Calculations on the initial uptake of GeH4 with no inhibitor on bare Si0.5Ge0.5(100), with buckled dimers (p(2×2)) versus amorphous SiO2 with 4.1 OH per nm² (precursor supplied at 10 Pa) with transition-state theory on r2SCAN+rVV10 (no better than guessing on published processes) (remark: this method missed its lab check on sticking probabilities; first steps on ideal surfaces, not a film's selectivity; one patch of a glass that a learned potential made; the limits are for a further step that takes 1 s or no time; the reference surface relaxed to a lower form; the slab has a lower form; this approach missed its lab check on selectivity; uptake on bare SiGe may be too low) yield a common logarithm of the uptake rate on the bare SiGe surface normalized to that on SiO2 (lower limit, 500 °C) of 8.6, a common logarithm of the uptake rate on the bare SiGe surface normalized to that on SiO2 (lower limit, 600 °C) of 6.2, a log10 relative uptake rate on bare SiGe vs. SiO2 at 500 °C (upper limit) of 9.9 and a log10 relative uptake rate on bare SiGe vs. SiO2 at 600 °C (upper limit) of 8.8.